Simulation summary

thermal ALD of Ni on Ni(111) from NiCp(NO), then H2O2, doses: 10 Pa for 2 s then 100 Pa for 10 s, with 5 s purges by a mean-field microkinetic model on RPBE//rev-vdW-DF2 (worse than guessing on published processes) (remark: this model missed its lab check; the model has no sink for the precursor's carbon, so any that stays limits growth) => onset temperature of the ALD window in a scan from 50 to 400 °C 300 °C